Calculated properties

1. Mo2Co21B6 (Fm-3m): DFT (r2SCAN) ΔE_f -0.13 eV/atom
2. TaNb4Sb4 (I4/m): r2SCAN+rVV10 shear modulus G 60 GPa, Young's modulus (Y) 153 GPa